Calculated properties

4-layer stack of BN in Ab Bc Ca Bc stacking, stacking order: bottom → top, anions: uppercase | r2SCAN+rVV10 | Δz between the facing atomic planes of layers 1 and 2 (bottom layer = 1) 3.278 Å | Δz between the facing atomic planes of layers 2 and 3 (bottom layer = 1) 3.266 Å | Δz between the facing atomic planes of layers 3 and 4 (bottom layer = 1) 3.278 Å
a 6-layer stack of WS2 in AbA BcB CaC AbA BcB CaC stacking, sites lettered from the bottom, anions in capitals | r2SCAN+rVV10 | Δz between the facing atomic planes of layers 1 and 2 (bottom layer = 1) 3.130 Å | Δz between the facing atomic planes of layers 2 and 3 (bottom layer = 1) 3.119 Å | Δz between the facing atomic planes of layers 3 and 4 (bottom layer = 1) 3.118 Å | Δz between the facing atomic planes of layers 4 and 5 (bottom layer = 1) 3.120 Å | Δz between the facing atomic planes of layers 5 and 6 (bottom layer = 1) 3.131 Å
a stack of MoS2, WS2 and WS2 (bottom to top) in AbA BaB CbC stacking, sites lettered from the bottom, anions in capitals, strained to a common lattice | DFT (LDA) (remark: not checked against measurements) | Δz between the facing atomic planes of layers 1 and 2 (bottom layer = 1) 2.931 Å | Δz between the facing atomic planes of layers 2 and 3 (bottom layer = 1) 2.942 Å
8-layer MoS2 with AbA BcB CaC AbA BcB CaC AbA BcB stacking, stacking order: bottom → top, anions: uppercase | optB86b-vdW (remark: not checked against measurements) | Δz between the facing atomic planes of layers 1 and 2 (bottom layer = 1) 3.036 Å | Δz between the facing atomic planes of layers 2 and 3 (bottom layer = 1) 3.035 Å | Δz between the facing atomic planes of layers 3 and 4 (bottom layer = 1) 3.035 Å | Δz between the facing atomic planes of layers 4 and 5 (bottom layer = 1) 3.033 Å | Δz between the facing atomic planes of layers 5 and 6 (bottom layer = 1) 3.035 Å | Δz between the facing atomic planes of layers 6 and 7 (bottom layer = 1) 3.035 Å
5-layer stack of WSe2 in AbA BcB CaC AbA BaB stacking, stacking order: bottom → top, anions: uppercase | DFT (LDA) (remark: not checked against measurements) | Δz between the facing atomic planes of layers 1 and 2 (bottom layer = 1) 3.080 Å | Δz between the facing atomic planes of layers 2 and 3 (bottom layer = 1) 3.087 Å | Δz between the facing atomic planes of layers 3 and 4 (bottom layer = 1) 3.087 Å | Δz between the facing atomic planes of layers 4 and 5 (bottom layer = 1) 3.064 Å
stack of MoSe2, MoSe2 and WSe2 (bottom to top) in AbA CaC BcB stacking, site order bottom to top, uppercase = anion, coherently strained layers | DFT (LDA) (remark: not checked against measurements) | Δz between the facing atomic planes of layers 1 and 2 (bottom layer = 1) 3.039 Å | Δz between the facing atomic planes of layers 2 and 3 (bottom layer = 1) 3.056 Å